With transition-state theory on HSE06-D3(BJ)//r2SCAN+rVV10, we obtain for H2O adsorbed on a full inhibitor layer of acetic acid (bound by AcOH + OH* → C2H3O2* + H2O; 6.7 per nm²) on amorphous HfO2 with 6.7 OH per nm² (1.19 nm² cell) (remark: r2SCAN+rVV10 missed its lab check on layers' densities and losses; one patch of a glass that a learned potential made) an Arrhenius desorption activation energy of the intact molecule at 250 °C of 0.47 eV, a log10 of the rate constant for non-dissociative desorption in s⁻¹ at 150 °C of 10.3, a log10 of the rate constant for non-dissociative desorption in s⁻¹ at 250 °C of 11.4, a log10 of the rate constant for non-dissociative desorption in s⁻¹ at 350 °C of 12.1 and a log10 of the rate constant for non-dissociative desorption in s⁻¹ at 450 °C of 12.6. With transition-state theory on rev-vdW-DF2//r2SCAN+rVV10, we obtain for bis(ethylcyclopentadienyl)ruthenium adsorbed on a full inhibitor layer of octylphosphonic acid (bound by OctPO3H2 + OH* → PC8H18O3* + H2O; 4.1 per nm²), less one molecule per cell, on a-SiO2 with a surface OH coverage of 4.1 per nm² (1.45 nm² supercell) (remark: not checked against measurements; one patch of a glass that a learned potential made; the reference layer relaxed to a lower form; the slab has a lower form; with estimated vibrations) an Arrhenius desorption activation energy of the intact molecule at 250 °C of 0.58 eV, a log10 of the rate constant for non-dissociative desorption in s⁻¹ at 150 °C of 11.3 and a log10 of the rate constant for non-dissociative desorption in s⁻¹ at 250 °C of 12.7. Calculations on the reaction [C4H9S]* + MoF6 → F* + [C4H9S]MoF5* at a full inhibitor layer of butanethiol (bound by BuSH → C4H9S* + ½ H2; 6.1 per nm²) on clean tungsten (110) surface (A = 1.48 nm², P = 10 Pa) with transition-state theory on r2SCAN+rVV10 (remark: not checked against measurements; each molecule is taken to wait as the bound ion; from a constrained structure, not a true saddle; the adsorbed precursor is ionized, so this holds only at about one per cell; the product can fall back, so it assumes a further step that takes 1 s; the top may be a constrained point on the way into the layer; with estimated vibrations) yield a base-10 logarithm of the per-site net rate in s⁻¹ at 250 °C, assuming no competing reactions of -8.3, a base-10 logarithm of the per-site net rate in s⁻¹ at 400 °C, assuming no competing reactions of -6.7 and a base-10 logarithm of the per-site net rate in s⁻¹ at 550 °C, assuming no competing reactions of -7.4. With transition-state theory on rev-vdW-DF2//r2SCAN+rVV10, we obtain for the reaction Ru(tmm)(CO)3 → Ru(tmm)(CO)2* + CO* (Ru(tmm)(CO)3 = tricarbonyl(trimethylenemethane)ruthenium) at a full inhibitor layer of imidazole (bound by imidazole → C3H3N2* + ½ H2; 6.1 per nm²), less one molecule per cell, on clean copper (111) surface (A = 1.48 nm², P = 10 Pa) (remark: not checked against measurements; an unconfirmed saddle; with estimated vibrations) a log k (base 10, k in s⁻¹) for the surface reaction from the adsorbed state at 250 °C of -6.7. With rev-vdW-DF2//r2SCAN+rVV10, we obtain for Mo(CO)6 adsorbed on a full inhibitor layer of ethanol (bound by EtOH → C2H5O* + ½ H2; 6.7 per nm²) on bare TiN(100) surface (1.78 nm² supercell) (remark: not checked against measurements; its electronic state is in doubt) a molecular adsorption energy, E(surface + molecule) − E(surface) − E(molecule) of -0.27 eV. Calculations on the reaction C6H17N2Si* → CH2* + C5H15N2Si* at a full inhibitor layer of bis(dimethylamino)dimethylsilane (bound by SiMe2(NMe2)2 → SiC6H17N2* + ½ H2; 1.9 per nm²) on clean ruthenium (0001) surface (1.57 nm² supercell) with r2SCAN+rVV10 yield a dTS(Si–C) of the bond cleaved in the reaction of 1.95 angstrom, a lower bound on the magnitude of the imaginary vibrational frequency at the transition state of 112 1/cm and a zero-point vibrational energy correction to the reaction barrier of -0.07 eV. With transition-state theory on rev-vdW-DF2//r2SCAN+rVV10, we obtain for the reaction O-[C4H12NSi]* + Mo(NtBu)2(NMe2)2 → O-Mo(NtBu)2(NMe2)* + [C4H12NSi]NMe2 (Mo(NtBu)2(NMe2)2 = bis(tert-butylimido)bis(dimethylamido)molybdenum) at a full inhibitor layer of bis(dimethylamino)dimethylsilane (bound by SiMe2(NMe2)2 + H* → SiC4H12N* + C2H7N; 1.8 per nm²), less one molecule per cell, on a-Al2O3 with a surface OH coverage of 7.2 per nm² (A = 1.11 nm², P = 10 Pa) (remark: not checked against measurements; an unconfirmed saddle; crowded by its periodic images; one patch of a glass that a learned potential made; other bonds change too; the slab has a lower form; with estimated vibrations) a log k (base 10, k in s⁻¹) for the surface reaction from the adsorbed state at 250 °C of -7.5.